DFT results

atomic B adsorbed on Mo(110) precovered with 23.2 B per nm² (1.12 nm² cell) was studied in optB88-vdW//rev-vdW-DF2 (remark: the same calculation in rev-vdW-DF2 missed its lab check on clean surfaces), where its E_form using BH₃ gas and H₂ gas as references equals -1.61 eV and its coverage-induced change in adsorption energy from the clean surface (positive if weaker) equals -0.76 eV. Within rev-vdW-DF2, CH₃CCH₂/θ-CuAl₂(001) (Al-terminated) (remark: this method missed its lab check) is found to have an E_form using CH₄ gas and H₂ gas as references of 1.97 eV. Within optB88-vdW//rev-vdW-DF2, adsorbed cyclo-C(CH₂CH₃)CH₂CH₂CHCH on the (10-11) surface of ruthenium (remark: the same calculation in rev-vdW-DF2 missed its lab check) is found to have an E_form using CH₄ gas and H₂ gas as references of 4.32 eV. extra H atom at an interstitial site near the amorphous HfO₂/amorphous In₂O₃ interface (on the a-In₂O₃ side, 1.7 Å from interface 2, bonds: 1 O at charge +1, 2 In at charge -1, Fermi level at the valence band maximum of a-In₂O₃, chemical potential from H₂ molecules) was studied in HISS (remark: one site in one model; not checked against measurements), where its E_f (q = +1) equals -4.37 eV and its E_f (q = -1) equals 4.45 eV. Within HISS, the fluorine-on-oxygen substitutional defect in amorphous indium-gallium-zinc oxide (In:Ga:Zn molar ratio of 1:2:1) (O site originally coordinated by Ga (1.83 Å), In (2.06 Å) and Zn (2.19 Å), EF at the CBM, referenced to ½F₂ and ½O₂) (remark: a learned potential made the glass; not checked against measurements; one site in one model; may include the glass's own relaxation) is found to have an E_f (q = +1) of -0.88 eV. Within optB88-vdW//rev-vdW-DF2, CHCHCH on Si-terminated CoSi₂(111) with 16.1 preadsorbed Si atoms per nm² (slab area 1.12 × 10⁻¹⁴ cm² per cell) (remark: the same calculation in rev-vdW-DF2 missed its lab check on clean surfaces) is found to have an E_form using CH₄ gas and H₂ gas as references of 3.66 eV and a coverage-induced change in adsorption energy from the clean surface (positive if weaker) of 0.43 eV. Within optB88-vdW//rev-vdW-DF2, Al(CH3CH(CH2)CH3)2 adsorbed on Al-terminated γ-TiAl(110) (remark: the same calculation in rev-vdW-DF2 missed its lab check; some starts fell apart, so it may be short-lived) is found to have an E_form (ref. Al(s), CH₄(g), H₂(g)) of 3.78 eV. interstitial Cl in amorphous In-Ga oxide (In:Ga = 2:1) (at a site where it rests at charge -1 as a chloride ion, with Cl bonded to In at 2.47 Å, Ga at 2.70 Å, In at 2.83 Å, Fermi level at the conduction band minimum, against ½Cl2) was studied in DFT-r2SCAN (remark: a learned potential made the glass; not checked against measurements; one site in one model; includes a lasting rearrangement of the glass), where its E_f (q = -1) equals -0.16 eV. interstitial H near the interface of nitrided SiO2 on 4H-SiC(11-20) (1.5 Å into the amorphous SiO2 from interface 2, bonded to 1 N at charge +1, bonded to 1 Si at charge -1, Fermi level at the VBM of 4H-SiC, against H2 molecules) was studied in DFT-r2SCAN (remark: one site in one model; not checked against measurements), where its E_f (q = -1) equals 3.19 eV. F on O's site in amorphous In-Ga oxide (In:Ga = 1:2) (at an O site originally bonded to Ga at 1.88 Å, Ga at 1.91 Å, Ga at 1.95 Å, Fermi level at the conduction band minimum, against ½F2 and ½O2) was studied in DFT-r2SCAN (remark: a learned potential made the glass; not checked against measurements; one site in one model; in a larger cell the conduction band may take its electrons), where its E_f (q = -1) equals 1.43 eV. Al(C2H5)2Cp adsorbed on Al/Sc-terminated Al3Sc(111) was studied in optB88-vdW//rev-vdW-DF2 (remark: the same calculation in rev-vdW-DF2 missed its lab check), where its formation energy (against Al(C2H5)2Cp(g)) equals -1.53 eV and its E_form (ref. Al(s), CH₄(g), H₂(g)) equals 6.88 eV. Within RPBE//rev-vdW-DF2, CoO(tmeda) adsorbed on Co(0001) (tmeda: tetramethylethylenediamine) (remark: the same calculation in rev-vdW-DF2 missed its lab check) is found to have a formation energy referenced to solid Co and gas-phase CH₄, NH₃, H₂O and H₂ of 7.47 eV.